First-principles data

Calculations on Y2SnCl8 [C2/m] with DFT (r2SCAN) yield a r2SCAN gap without the coupling of 2.83 eV. Calculations on Ce8TaS17 [C2/m] with DFT (r2SCAN) yield a calculated band gap of 0.00 eV. Calculations on dilithium tartrate [P21/c] with r2SCAN with spin–orbit coupling yield a valence spin splitting of 0.00 meV, a valence spin splitting coefficient α of 0.00 eV Å, a conduction spin splitting of 0.00 meV and a conduction spin splitting coefficient α of 0.00 eV Å. With r2SCAN+rVV10, we obtain for Ba2GaTiS5 [Cmc21] a volume of 24.2 Å³/atom.